Compound; Space group; Theory; Remark; net magnetization [Bohr magnetons per atom]
RbAgBi2Se4; Cmc21; r2SCAN+rVV10; -; 0.00
LiAg2Al; Fm-3m; DFT-PBE; -; 0.00
Cs2CaPt2; Ibam; DFT-PBE; -; 0.00
KLuS2; R-3m; DFT-HSE06; -; 0.00
Ti2H3; P-4m2; DFT-PBE; -; 0.00
Nd3Zn3Ge4; I-43d; r2SCAN+rVV10; 4f moments left out; 0.00
SmYSb; I4/mmm; DFT-r2SCAN; "4f moments left out; the magnetic order is undecided"; 0.44
NaAu2; P63/mmc; DFT-r2SCAN; -; 0.00
Ti2RhIr; I4/mmm; DFT-PBE; -; 0.00
Fe7Rh9; Pm-3m; DFT-r2SCAN; -; 2.07
Sr2VMoO6; Fmm2; r2SCAN+U; -; 0.00
Cs2NiI4; I4/mmm; r2SCAN+U; -; 0.00
VBr3; R-3; r2SCAN+rVV10; -; 0.00
MnCr2VO8; Imm2; r2SCAN+U; -; 0.67
KAlS2; I-4m2; r2SCANh; -; 0.00
VNi6Al; P4/mmm; DFT-r2SCAN; -; 0.00
Ba2AuTl; Cmcm; DFT-r2SCAN; -; 0.00
Rb3Cu2Ge2Cl13; Cm; r2SCAN+rVV10; -; 0.00
MgIn2S4; I-4; DFT-PBE; -; 0.00
Zr2TcRu; Fm-3m; DFT-r2SCAN; -; 0.00
AgBeAlTe3; Cc; DFT-HSE06; -; 0.00
U2O3Cl4; C2/m; r2SCAN+rVV10; the magnetic order is undecided; 0.22
NaLu2AuO4; P-3m1; DFT-r2SCAN; -; 0.00
Sr2Fe3O8; P-1; DFT-r2SCAN; -; 0.00